First-principles data

We ran r2SCAN+rVV10 on the reaction C6H13S* + H2 → HexSH + H* at a full inhibitor layer of hexanethiol (bound by HexSH → C6H13S* + ½ H2; 5.6 per nm²) on bare TiN(100) (1.78 nm² cell) and found that its partial charge of the reacting S atom at the transition state from Bader analysis is -0.07 e. When the reaction O-H* + Hf(MeCp)2Me(OMe) → O-Hf(MeCp)2Me* + MeOH (Hf(MeCp)2Me(OMe) = methoxo(methyl)bis(methylcyclopentadienyl)hafnium) at a full inhibitor layer of ethanol (bound by EtOH + OH* → C2H5O* + H2O; 5.9 per nm²) on a-HfO2 slab with 6.7 surface OH per nm² (1.19 nm² cell) is calculated with optB88-vdW//r2SCAN+rVV10 (remark: not checked against measurements; a surface atom is drawn up, over an unknown barrier; one patch of a glass that a learned potential made), the energy of the adsorbed products relative to the separated reactants is 0.96 eV. We ran r2SCAN+rVV10 on bis(ethylcyclopentadienyl)ruthenium adsorbed on a full inhibitor layer of butanethiol (bound by BuSH + OH* → C4H9S* + H2O; 5.5 per nm²), less one molecule per cell, on (0001)-oriented wurtzite ZnO with a hydroxyl-terminated surface carrying 5.6 bridged OH groups/nm² (1.44 nm² cell) (remark: the polar slab has an unscreened field) and found that its shortest distance from the molecule's Ru to an inhibitor's H is 3.07 Å, its height of the precursor's Ru relative to the undisturbed layer's topmost non-H atom is 2.5 Å and its Bader charge of the adsorbate is 0.02 e. We ran r2SCAN+rVV10 on (tert-butylimido)tris(dimethylamido)tantalum adsorbed on a full inhibitor layer of butanethiol (bound by BuSH → C4H9S* + ½ H2; 6.1 per nm²) on bare Cu(111) (1.48 nm² cell) (remark: not checked against measurements) and found that its E_ads of the molecule (negative = bound) is -0.56 eV. When bis(cyclopentadienyl)dimethylhafnium adsorbed on a full inhibitor layer of aniline (bound by aniline → C6H6N* + ½ H2; 2.7 per nm²) on W (110), bare (1.48 nm² cell) is calculated with rev-vdW-DF2//r2SCAN+rVV10 (remark: not checked against measurements; its electronic state is in doubt), the E_ads of the molecule (negative = bound) is -0.72 eV. We ran transition-state theory on r2SCAN+rVV10 on the reaction [C3H3N2]* + Ru(tmm)(CO)3 → [C3H3N2]Ru(tmm)(CO)2* + CO (Ru(tmm)(CO)3 = tricarbonyl(trimethylenemethane)ruthenium) at a full inhibitor layer of imidazole (bound by imidazole → C3H3N2* + ½ H2; 4.4 per nm²) on Ru (0001), bare (1.57 nm² cell, gas at 10 Pa) (remark: not checked against measurements; a spectator ligand has slipped on or left its metal; an unconfirmed saddle; the separated products may be too high; the top may be a constrained point on the way into the layer; with estimated vibrations) and found that its common logarithm of the net per-site reaction rate in s⁻¹ at 150 °C, competition from other reactions ignored is -11.7, its common logarithm of the net per-site reaction rate in s⁻¹ at 250 °C, competition from other reactions ignored is -9.7 and its common logarithm of the net per-site reaction rate in s⁻¹ at 350 °C, competition from other reactions ignored is -8.3. When the reaction [C6H5O3P]H* + MoO2Cl2 → [C6H5O3P]MoO2Cl* + HCl at a full inhibitor layer of phenylphosphonic acid (bound by PhPO3H2 + OH* → PC6H6O3* + H2O; 3.4 per nm²), less one molecule per cell, on a-SiO2 slab with 4.1 surface OH per nm² (1.45 nm² cell) is calculated with rev-vdW-DF2//r2SCAN+rVV10 (remark: not checked against measurements; a chelated product may be lower; one patch of a glass that a learned potential made; the slab has a lower form), the energy of the adsorbed products relative to the separated reactants is -0.41 eV and the reaction energy to the fully separated products, referenced to the separated reactants is -0.10 eV. We ran transition-state theory on r2SCAN+rVV10 on the reaction Si-H* + Hf(OiPr)4 → Si-OiPr* + HfH(OiPr)3 (Hf(OiPr)4 = tetraisopropoxohafnium) on Si(100)-2×1:H, with a single H on every dimer atom (2.36 nm² cell, gas at 10 Pa) (remark: not checked against measurements) and found that its Arrhenius desorption energy E_des of the gaseous product, T = 250 °C is 1.04 eV, its log10 of the attempt frequency for desorption of the volatile product in s⁻¹ at 250 °C is 19.7 and its log10 of the first-order rate constant for desorption of the gaseous product in s⁻¹ at 250 °C is 9.7. We ran transition-state theory on r2SCAN+rVV10 on the reaction [C2H5S]* + Mo(CO)6 → [C2H5S]Mo(CO)5* + CO at a full inhibitor layer of ethanethiol (bound by EtSH → C2H5S* + ½ H2; 5.9 per nm²), less one molecule per cell, on Mo (110), bare (1.54 nm² cell, gas at 10 Pa) (remark: not checked against measurements; from a constrained structure, not a true saddle; with estimated vibrations) and found that its log10 of the pre-exponential factor for the reaction from the adsorbed state in s⁻¹ at 250 °C is 9.0, its log10 of the forward rate constant from the adsorbed state (s⁻¹) at 250 °C is 0.6 and its log10 γ (γ = reaction probability per collision) at 250 °C is -13.5. When bis(cyclopentadienyl)ruthenium adsorbed on clean TiC(100) (1.21 nm² cell, gas at 10 Pa) is calculated with transition-state theory on rev-vdW-DF2//r2SCAN+rVV10 (remark: not checked against measurements), the log10 of the equilibrium fractional coverage of the molecular (non-dissociated) precursor state at 250 °C, ignoring its reactions is -7.2. We ran r2SCAN+rVV10 on the reaction MoCl5 → MoCl4* + Cl* at a full inhibitor layer of acetylacetone (enol) (bound by Hacac + OH* → C5H7O2* + H2O; 2.5 per nm²) on native-oxide model for ruthenium consisting of a disordered RuO2 layer on Ru(0001) with 3.8 OH per square nanometre (1.57 nm² cell) (remark: one patch of a glass that a learned potential made) and found that its partial charge of the reacting Ru atom at the transition state from Bader analysis is 1.33 e, its partial charge of the reacting Mo atom at the transition state from Bader analysis is 2.21 e and its partial charge of the reacting Cl atom at the transition state from Bader analysis is -0.45 e. We ran transition-state theory on r2SCAN+rVV10 on MoCl5 adsorbed on a full inhibitor layer of butanal (bound by butanal → C4H7O* + ½ H2; 5.4 per nm²) on bare Pt(111) (1.67 nm² cell, gas at 10 Pa) (remark: not checked against measurements; the adsorbed precursor is ionized, so this holds only at about one per cell; the reference layer relaxed to a lower form; with estimated vibrations) and found that its log10 of the equilibrium fractional coverage of the molecular (non-dissociated) precursor state at 400 °C, ignoring its reactions is -6.8. We ran rev-vdW-DF2//r2SCAN+rVV10 on tricarbonyl(trimethylenemethane)ruthenium adsorbed on a full inhibitor layer of (dimethylamino)trimethylsilane (bound by SiMe3(NMe2) → SiMe3(NMe2)*; 0.9 per nm²) on amorphous Al2O3 slab terminated by 7.2 F per nm² (1.11 nm² cell) (remark: not checked against measurements; one patch of a glass that a learned potential made; the slab has a lower form) and found that its E_ads of the molecule (negative = bound) is -0.73 eV. We ran HSE06-D3(BJ)//r2SCAN+rVV10 on the reaction N-H* + Co(iPr-amd)2 → N-Co(iPr-amd)* + HiPr-amd (Co(iPr-amd)2 = bis(N,N'-diisopropylacetamidinato)cobalt) on amorphous Si3N4 with 4.3 NH2 and 4.3 NH per nm² (2.33 nm² cell) (remark: not checked against measurements; its edge-sharing tetrahedra may be unusually reactive; one patch of a glass that a learned potential made; the slab has a lower form) and found that its energy of the adsorbed products relative to the separated reactants is -1.29 eV, its reaction energy to the fully separated products, referenced to the separated reactants is -0.29 eV, its energy of the separated products relative to the separated reactants, with surface annealing is -0.43 eV and its product desorption energy is 0.99 eV.